Compound & Symmetry & System & observed & Method & Remark & Result \\
\hline
rock-salt NiO & - & +2% equibiaxial strain in (001) & unstrained NiO (bunsenite, Fm-3m): density = 6.809 g/cm³ (X-ray density) & PBEsol & not the ground state & ρ 7.006 g/cm3; average nearest-neighbor distance 2.014 Å; minimum first-shell coordination distance d$_{min}$ of Ni 2.014 Å; maximum distance from Ni to its first-shell neighbors 2.096 Å; (001) out-of-plane strain -2.007 % \\
Sr$_{2}$PbRuO$_{6}$ & #123 & - & - & PBEsol & - & ρ 6.966 g/cm3; average nearest-neighbor distance 2.166 Å; length of lattice vector a 5.825 Å; lattice parameter c 4.071 Å; mean distance d$_{avg}$ of the 6 nearest atoms from the Pb site 2.123 Å \\